* amorphous ternary oxide containing gallium and zinc in a mole ratio of 5 to 1, O atom (bonded to 3 Ga; 3.62 Å from the defect) at an O vacancy (charge 0; the missing O was bonded to 2 Ga and 1 Zn; nearest metals Ga at 1.3 Å, Zn at 1.8 Å, Ga at 2.4 Å, Ga at 2.9 Å and Zn at 3.5 Å): r2SCAN (remark: such values missed their lab check; a learned potential made the glass) ¹⁷O quadrupolar coupling constant C_Q 4.55 MHz, electric field gradient asymmetry parameter 0.22
* amorphous In-Zn oxide (In:Zn = 1:2), O atom (bonded to 2 In and 2 Zn at 1.93 to 2.30 Å) (the lower in coupling of 2 such), defect-free, quenched sample 4: LAK on r2SCAN geometries (remark: such values missed their lab check; a learned potential made the glass) ¹⁷O quadrupolar coupling constant C_Q 2.03 MHz